With r2SCAN+rVV10, we obtain for monoclinic (P21/c) Hf0.5Zr0.5O2 with Co on 3.12% of the cation sites and compensating vacancies on 1.56% of the O sites (stress-free, one quasi-random Zr16Hf15CoO63 cell) a monoclinic cell angle of 99.4 °, a volume per cation site of 34.62 Å^3 and a spin-only net moment per cell, calculation started from ferromagnetic alignment of 3 Bohr magnetons.

Calculations on one Ir atom on free-standing monolayer 1H-MoS2 with a vacancy of one Mo and three of its S neighbours (cut from the upper face) with RPBE on r2SCAN+rVV10 geometries (remark: not checked against measurements; the top is a crossing of two electronic states; leaving the opening costs more) yield a through-layer migration barrier for an atom landing on the upper face, relative to its landing site of 0.00 eV and a through-layer migration barrier for an atom landing on the lower face, relative to its landing site of 0.05 eV.

With ωB97M-V/SMD//B3LYP-D4, we obtain for the oxidation of the Si-Si bond in the silicon cluster model Si(OH)F2-SiH3 by H2O2 in aqueous solution (3 further explicit waters, etchant at 1 mol/L, multistep oxidation) (remark: this method missed its lab check; the change with temperature is unreliable) a ΔG‡ at 80 °C (maximum rise in G from the reactants or any prior minimum) of 87.5 kJ/mol and a decadic logarithm of the Eyring–Polanyi rate per bond in s⁻¹ at 80 °C with etchant at 1 mol dm⁻³ of -0.1.

Calculations on the Al adatom on Al-terminated Cmmm Al2Ti(110) (ideal cut, lowest-energy termination, with the a axis shorter than b) with RPBE (remark: the same calculation in r2SCAN missed its lab check on pure metals' adatoms; uses lower magnetic states in which it wasn't relaxed; this ideal face wouldn't be stable in equilibrium) yield an Em (∥ [001]) of 0.68 eV and a barrier height for migration crosswise to [001] of 0.91 eV.

With rev-vdW-DF2, we obtain for the reaction CH2C(O)CHC(CH2)O* → CH2C(O)CHCO* + CH2* on Ni(111) (remark: this method missed its lab check) a transition-state energy relative to the adsorbed reactant of 0.98 eV.

With r2SCAN+rVV10, we obtain for hydroxylated m-HfO2 (-111) surface, terminal OH density 2.3 nm⁻² and bridging OH density 2.3 nm⁻², following replacement of 3.1 OH nm⁻² by F (1.31 nm² cell) a modification-induced vacuum level shift, measured against the potential deep inside the slab of 0.59 eV.

With transition-state theory on HSE06-D3(BJ)//r2SCAN+rVV10, we obtain for the reaction GeH4(g) + Cl* → H* + GeH3Cl(g) (exchange with a surface group; the two bonds swap partners) at a surface Si atom on Si(001)-(2×1)-Cl surface with the in-plane lattice strained −1.5% from its unstrained value (2.29 nm² cell) (remark: not checked against measurements) a log10 of the rate in s⁻¹ per unoccupied site for gas-phase reactant at 1 Torr crossing the barrier at 400 °C of -8.4, a log10 of the rate in s⁻¹ per unoccupied site for gas-phase reactant at 1 Torr crossing the barrier at 600 °C of -5.7, a log10 of the rate in s⁻¹ per unoccupied site for gas-phase reactant at 1 Torr crossing the barrier at 800 °C of -4.0 and a log10 of the rate in s⁻¹ per unoccupied site for gas-phase reactant at 1 Torr crossing the barrier at 1000 °C of -2.8.

With r2SCAN+rVV10, we obtain for SiMe3(NMe2) adsorbed on fluorinated α-Al2O3(0001), with 15.3 bridging F per nm² (coverage 0.73 per nm², intact) (remark: not checked against measurements) an Ead (negative values indicate attraction to the surface) of -0.49 eV.

With r2SCAN, we obtain for C at the coincidence interface of Mo(110) with Ta-terminated WC-type TaN(0001) (one solute atom per 1.05 nm², matched at 15:14 surface cells, rotated by 0.4°, TaN strained by 1.4% and -0.7%) (remark: this method missed its lab check; an idealized interface, with no sites tried inside the TaN; the host has moments that may be an artifact) an effect of solute on work of separation, per solute atom, Rice-Wang (positive = cohesion-enhancing, negative = embrittling), TaN-side fracture surface carrying the solute of 0.19 eV and a segregation-induced change in W_sep per unit area (solute staying on the TaN fracture surface) of 0.03 J/m^2.

With LAK on r2SCAN geometries, we obtain for an O atom (neighbours Zn at 1.95 Å (which has 4 O), Zn at 2.03 Å (4 O), Zn at 2.07 Å (4 O), In at 2.14 Å (4 O); 2.54 Å from the defect) at an O vacancy holding one H (charge +1; as H on metal; the missing O was bonded to 1 In and 4 Zn; nearest metals Zn at 1.8 Å, Zn at 2.2 Å, In at 2.2 Å, Zn at 2.6 Å and Zn at 2.7 Å) in amorphous In-Zn oxide (In:Zn = 1:5) (remark: such values missed their lab check; a learned potential made the glass; the sign means little, as η is near 1) a ¹⁷O C_Q of 1.13 MHz and a quadrupole asymmetry parameter η of 0.99.

With PBEsol, we obtain for the coincidence interface of tetragonal MoSi2(110) with bcc Ta(110) (matched at 3:7 surface cells, rotated by 24.7°, Ta strained by 1.4% and -3.1%) (remark: not checked against measurements; an idealized interface) a work of cleavage in MoSi2, interfacial layer retained at the interface of 4.30 J/m^2.

Calculations on an In atom (bonded to 6 O at 2.13 to 2.24 Å) in amorphous oxide with a metal composition of In:Ga:Zn = 4:1:1 (defect-free, quenched sample 3) with LAK on r2SCAN geometries (remark: such values missed their lab check, which had only other elements; a learned potential made the glass; the sign means little, as η is near 1) yield a C_Q(¹¹⁵In) of -64 MHz.

With rev-vdW-DF2//r2SCAN+rVV10, we obtain for the reaction [C4H9S]* + MoCl5 → Cl* + [C4H9S]MoCl4 at a full inhibitor layer of butanethiol (bound by BuSH + OH* → C4H9S* + H2O; 5.7 per nm²), less one molecule per cell, on wurtzite CoO(0001) with 5.7 bridging OH per nm² (a model of native cobalt oxide) (1.40 nm² cell) (remark: not checked against measurements; in the adsorbed product the ligand only bridges to the surface; its electronic state is in doubt; other bonds change too; this method nearly closes the oxide's gap) a reaction energy to the adsorbed products, relative to the separated reactants of -0.95 eV.

With r2SCAN+rVV10, we obtain for one Ar atom in Al3O3N glass (at one cell's bottleneck, in a ring of 6 Al, 1 N and 5 O atoms, centred 1.33 Å from the nearest atom of the undisturbed glass, closest contact Ar to O 2.58 Å) (remark: a learned potential made the glass; bonds of the glass change; a lower path may be missing) a jump distance of 1.3 angstrom, a maximum host-atom displacement between the endpoints of the migration step of 1.3 angstrom, an Em of that single hop from its higher-energy site (coarser settings) of 0.48 eV and a diffusion barrier of that individual hop from its more stable site, with coarser settings of 0.48 eV.

Calculations on a vacuum-separated ZrO2 (001) slab containing 6 cation planes and constructed from the non-centrosymmetric orthorhombic structure (space group Pca2_1) (polar axis c, at +1.5% biaxial strain, with 1 × (OH⁻ added on the positive face and H⁺ added on the negative face) per 27 Å² cell) with r2SCAN+rVV10 (remark: not checked against measurements) yield a relative change in interlayer spacing from the bulk value for cation layers 1 and 2 (layer 1 at the positive face of the polarisation) of -4.6 %, a relative change in interlayer spacing from the bulk value for cation layers 2 and 3 (layer 1 at the positive face of the polarisation) of -1.0 %, a relative change in interlayer spacing from the bulk value for cation layers 3 and 4 (layer 1 at the positive face of the polarisation) of -0.8 %, a relative change in interlayer spacing from the bulk value for cation layers 4 and 5 (layer 1 at the positive face of the polarisation) of 0.7 % and a relative change in interlayer spacing from the bulk value for cation layers 5 and 6 (layer 1 at the positive face of the polarisation) of -1.7 %.

With ωB97M-V//ωB97X-D3(BJ), we obtain for the gas-phase dissociative electron attachment e⁻ + Al(nBu)Cl2 → Al(nBu)Cl + Cl⁻ (remark: not checked against measurements) a thermochemical reaction threshold ΔE(0 K) of 1.64 eV.

Calculations on the gas-phase dissociative electron attachment e⁻ + Ni(iPr-amd) → Ni⁻ + iPr-amd (iPr-amd: N,N'-diisopropylacetamidinato) with PBE0-D3(BJ)//ωB97X-D3(BJ) (remark: not checked against measurements) yield a thermochemical reaction threshold ΔE(0 K) of 2.11 eV.

Calculations on the reaction Si-O + NH3 → Si-NH2 + H-O of one molecule with one Si-O bond in MgSiO3 glass (at one 1.61 Å bond picked as typical, with the attacked Si bonded to 4 O, and the leaving O to 1 Si and 3 Mg at angles of 82°, 99° and 113° to the bond) with r2SCAN+rVV10 (remark: this method missed its lab check on reaction energies; a learned potential made the glass; other bonds change too; the search is unsure in glasses with a metal; the attacked bond doesn't fully break) yield a ΔEr with respect to the isolated gas molecule and the empty glass host (exothermic if < 0) of 1.37 eV.

Calculations on the reaction Zn(OH)* + F* + H2O(g) → Zn(OH)2* + HF(g) at a top Zn atom (originally bonded to 4 F and 1 O) on fluorinated (10-10) facet of wurtzite-phase ZnO carrying 11.9 F per square nanometre (1.34 nm² cell) with HSE06-D3(BJ)//r2SCAN+rVV10 (remark: not checked against measurements; the surface is metastable, as it has a lower form) yield an energy change on ligand uptake of 0.06 eV.

Calculations on the reaction Rh(hfac)* → Rh(CF3C(O)CC(CF3)O)* + H* on Rh(211) (hfac: hexafluoroacetylacetonate) with RPBE//rev-vdW-DF2 yield a transition-state energy relative to the adsorbed reactant of 1.55 eV.

Calculations on CH2CCHC* dissociation to CHCCHC* + H* at the (111) surface of iridium with optB88-vdW//rev-vdW-DF2 (remark: not checked against measurements) yield a ΔE_rxn (species adsorbed separately) of 0.27 eV.

With rev-vdW-DF2, we obtain for the band of the bend of H bonded to Ge and Si (the higher in wavenumber of 2 such; one mode per cell) at the reacting site after the step SiH3* → SiH* + H2(g) (at two bonded surface atoms (Ge-SiH3 and Ge-H)) on otherwise H-covered Ge(110) (1.4 nm² cell) (remark: the product may have lower forms) a harmonic vibrational wavenumber ν̃ of 806 cm-1.

With LDA on r2SCAN+rVV10 geometries, we obtain for O in place of N at the 180° domain wall on (21-30) in wurtzite AlN (an IDB* with a kink every 2½ cells, whose step moves those kinks, charge +1, one defect per 82 Å² of wall) (remark: not checked against measurements) a barrier to domain-wall motion in the defect-free reference, same wall area of 0.976 eV.

With scalar-relativistic r2SCAN, we obtain for an isolated pair of neutral Se and Ba atoms (lowest electronic state found, positive if the Ba end is positive) an electric dipole moment μ(r = 1.3 Å) of 1.27 D, an electric dipole moment μ(r = 1.4 Å) of 1.74 D, an electric dipole moment μ(r = 1.5 Å) of 2.12 D, an electric dipole moment μ(r = 1.6 Å) of 1.36 D, an electric dipole moment μ(r = 1.8 Å) of 2.91 D and an electric dipole moment μ(r = 2 Å) of 4.91 D.

Calculations on a pair of neutral B and Se atoms in vacuum (lowest electronic state found, head-on collision, by centre-of-mass energy) with scalar-relativistic ωB97M-V (remark: not checked against measurements) yield a distance of closest approach at 1000 eV of 0.3526 angstrom and a distance of closest approach at 3000 eV of 0.2111 angstrom.

With PBEsol ΔSCF on r2SCAN+rVV10 geometries, we obtain for an F atom (bonded to Mo, and to 2 Mo of the surface; one of 2 alike) of intact adsorbed MoF6 on Mo(110) with one threefold-site O atom per two top-layer Mo atoms (2×1 periodicity) (coverage 0.89 per nm²) (remark: its lab check passed, but had no case like this; partly dissociated, with a bond stretched by over 18%; at best metastable, as a reacted form is lower; a bond of the surface opens) a BE(F 1s) relative to the Fermi edge with single-line experimental calibration of 684.77 eV.

Calculations on a Ga atom (with a share of the trapped electrons; neighbours O at 1.85, 1.96 and 1.98 Å; nearest metal Zn at 2.46 Å; 2.91 Å from the defect) at an O vacancy holding one H (charge -1; as H on metal; the missing O was bonded to 2 In and 1 Ga; nearest metals In at 1.9 Å, In at 2.1 Å, Ga at 2.9 Å, In at 3.1 Å and Ga at 3.2 Å) in amorphous oxide with a metal composition of In:Ga:Zn = 4:2:3 with LAK ΔSCF on r2SCAN geometries (remark: not checked against measurements; a learned potential made the glass; it may ionize in a larger cell; metals trap two of the electrons, and in HSE06 such forms are almost never as stable as charge +1; includes a lasting rearrangement of the glass; without the cell's charged background, about 0.2 eV higher per unit of positive charge) yield a core-electron binding energy shift ΔCEBE of Ga 2p from the Ga mean in the defect-free film of -0.58 eV.

With RPBE on rescaled r2SCAN geometries, we obtain for a free-standing 0.47 nm thick (111) film of Al3Sc in Pm-3m (2 atomic layers, 300 K, current along [10-1]) (remark: not checked against measurements) a width-normalized ballistic conductance of 5.56 G₀/nm, a ballistic conductance per unit area of 0.902 ×10¹⁵ S/m², a ballistic conductance per unit area normalised by its bulk value of 1.61 and a conductivity normalised by its bulk value at the same constant τ of 0.826.

With r2SCAN+rVV10, we obtain for ZrO2 (polar orthorhombic Pca2₁) doped with Cr on 6.25% of the cation sublattice and charge-balanced by vacancies on 1.56% of O sites (stress-free, one quasi-random Zr30Cr2O63 cell, single domain, axis 1 the long one and 3 along the polarization as counted from fluorite) (remark: not checked against measurements) an elastic constant C44 of 83 GPa, an elastic constant C55 of 75 GPa and an elastic constant C66 of 117 GPa.

Calculations on a rhenium atom occupying a zinc lattice site (Re(Zn)) in ZnInGaO4 in R3m with HSE06 (remark: this charge state isn't settled) yield a shortest Re–O separation, defect charge +2 of 1.87 angstrom and an off-centre displacement of the Re atom at charge +2 of 0.19 angstrom.

Calculations on the aqueous cleavage of the Si-N bond of Si(OH)-NH at a corner of the cage Si4(NH)6, whose other corners bear H (a cluster model of silicon nitride) by OH⁻ (3 further explicit waters, etchant at 1 mol/L, associative path) with r2SCAN-D4/SMD//B3LYP-D4 (remark: this method missed its lab check; the change with temperature is unreliable; ωB97M-V's Si-N barriers are far below those from measured etch rates) yield a decadic logarithm of the Eyring–Polanyi rate per bond in s⁻¹ at 80 °C with etchant at 1 mol dm⁻³ of 3.4.

With r2SCAN, we obtain for a silicon atom occupying a hafnium lattice site paired with the oxygen self-interstitial (Si(Hf)–O(i)) in HfZrO4 in Pc (polar orthorhombic phase, Hf and Zr in alternate (001) planes, charge 0) (remark: such values missed their lab check) an initial-state ΔBE(O 1s) vs. defect-free crystal (single atom at r = 0.9 Å from defect center) of 1.37 eV, an initial-state ΔBE(O 1s) vs. defect-free crystal (single atom at r = 1.9 Å from defect center) of 1.94 eV, an initial-state ΔBE(O 1s) vs. defect-free crystal (single atom at r = 2.0 Å from defect center) of -0.20 eV, an initial-state O 1s core-level binding-energy shift relative to the perfect crystal (single atom 2.1 Å from the defect center, lower value of the 2 inequivalent sites at that distance) of -0.02 eV, an O 1s BE shift vs. defect-free bulk in the initial-state approximation (single atom 2.1 Å from the defect centre, higher-valued of 2 environments at this distance) of 0.12 eV and an initial-state ΔBE(O 1s) vs. defect-free crystal (single atom at r = 2.2 Å from defect center) of 0.12 eV.